Calculated properties

Calculations on Sn ad-cluster of 3 atoms on Rh(111) (lowest-energy geometry found, no chemical reaction with the support) with r²SCAN+rVV10 (remark: this method missed its lab check; the program warned about an electronic state; the slab's magnetism may be an artefact) yield an energy gain per atom on clustering of isolated adatoms (positive if clustering is favorable) of 0.07 eV, a detachment energy of one atom to an isolated adatom of 0.11 eV and an E_bind per atom, free-atom reference (positive = stable) of 5.00 eV.